DFT results

Crystal; Symmetry; Case; Theory; Result
Au6MnLi; Fm-3m; double counting: fixed, bands: r2scan, kelvin: 600; r2SCAN+DMFT at 600 K with a fixed double counting; resistivity's change with a tenth of the assumed scattering rate 46 %
Y2MnCo3; R-3m; double counting: fixed, bands: r2scan, kelvin: 600; r2SCAN+DMFT at 600 K with a fixed double counting; "resistivity's change with a tenth of the assumed scattering rate 18 %; paramagnet's power factor at 600 K by DMFT 0.0 μW/(cm K²); paramagnet's electronic thermal conductivity at 600 K by DMFT 12.4 W/(m K)"
Pt2Cr; Immm; double counting: fixed, bands: r2scan, kelvin: 600; r2SCAN+DMFT at 600 K with a fixed double counting; "resistivity's change with a tenth of the assumed scattering rate 29 %; paramagnet's power factor at 600 K by DMFT 0.1 μW/(cm K²); paramagnet's electronic thermal conductivity at 600 K by DMFT 23.9 W/(m K)"
Mg2RhIrO6; R3; double counting: following, bands: r2scan, kelvin: 600; r2SCAN+DMFT at 600 K; resistivity's change with a tenth of the assumed scattering rate 84 %
Ga7Co4Cr2; R-3m; double counting: fixed, bands: r2scan, kelvin: 600; r2SCAN+DMFT at 600 K with a fixed double counting; "resistivity's change with a tenth of the assumed scattering rate 9 %; paramagnet's power factor at 600 K by DMFT 2.4 μW/(cm K²); paramagnet's electronic thermal conductivity at 600 K by DMFT 9.1 W/(m K)"
Zn3Mn; P63/mmc; j: 0.4, double counting: fixed, bands: r2scan, kelvin: 600; r2SCAN+DMFT at 600 K with J = 0.4 eV and a fixed double counting; "resistivity's change with a tenth of the assumed scattering rate 20 %; paramagnet's electronic thermal conductivity at 600 K by DMFT 8.9 W/(m K)"
Cu3Ni2Fe3; P4/mmm; double counting: fixed, bands: r2scan, kelvin: 600; r2SCAN+DMFT at 600 K with a fixed double counting; "resistivity's change with a tenth of the assumed scattering rate 13 %; paramagnet's power factor at 600 K by DMFT 0.2 μW/(cm K²); electrons' thermal conductivity at 600 K by DMFT 17.3 W/(m K)"
Pd3MnMg2Te3; Imm2; double counting: fixed, bands: r2scan, kelvin: 600; r2SCAN+DMFT at 600 K with a fixed double counting; resistivity's change with a tenth of the assumed scattering rate 76 %
NaNi4O5; R-3m; double counting: following, bands: r2scan, kelvin: 600; r2SCAN+DMFT at 600 K; "resistivity's change with a tenth of the assumed scattering rate 10 %; paramagnet's electronic thermal conductivity at 600 K by DMFT 2.0 W/(m K)"
IrMnO4; Cmmm; u: 3.0, double counting: following, bands: r2scan, kelvin: 600; r2SCAN+DMFT at 600 K with U = 3 eV; resistivity's change with a tenth of the assumed scattering rate 69 %
NiCo3Hf2; R-3m; j: 1.4, double counting: fixed, bands: r2scan, kelvin: 600; r2SCAN+DMFT at 600 K with J = 1.4 eV and a fixed double counting; resistivity's change with a tenth of the assumed scattering rate 68 %
Al2Fe7Ti2Si; Immm; double counting: fixed, bands: r2scan, kelvin: 600; r2SCAN+DMFT at 600 K with a fixed double counting; resistivity's change with a tenth of the assumed scattering rate 62 %
TaFeN2; P63/mmc; double counting: fixed, bands: pbesol, kelvin: 600; PBEsol+DMFT at 600 K with a fixed double counting; "resistivity's change with a tenth of the assumed scattering rate 19 %; paramagnet's power factor at 600 K by DMFT 0.3 μW/(cm K²); paramagnet's electronic thermal conductivity at 600 K by DMFT 8.0 W/(m K)"
GaMnN2; Pna21; double counting: fixed, bands: r2scan, kelvin: 600; r2SCAN+DMFT at 600 K with a fixed double counting; "resistivity's change with a tenth of the assumed scattering rate 3 %; paramagnet's power factor at 600 K by DMFT 0.1 μW/(cm K²); paramagnet's electronic thermal conductivity at 600 K by DMFT 3.5 W/(m K)"
Ni8Co13Ta2B6; Fm-3m; double counting: fixed, bands: r2scan, kelvin: 600; r2SCAN+DMFT at 600 K with a fixed double counting; "resistivity's change with a tenth of the assumed scattering rate 38 %; paramagnet's electronic thermal conductivity at 600 K by DMFT 15.0 W/(m K)"
Fe5Nb4Sb4; P-43m; j: 0.2, double counting: fixed, bands: r2scan, kelvin: 600; r2SCAN+DMFT at 600 K with J = 0.2 eV and a fixed double counting; resistivity's change with a tenth of the assumed scattering rate 75 %